Calculated properties

We ran r2SCAN on an O atom (bonded to 1 Ga and 3 Zn at 1.84 to 2.16 Å) in amorphous InGaZnO4 with a low mass density of 4.75 g cm⁻³ (quenched sample no. 1, free of defects) (remark: such values missed their lab check; a learned potential made the glass) and found that its C_Q (e²qQ/h) of ¹⁷O is 3.24 MHz and its EFG tensor asymmetry is 0.47.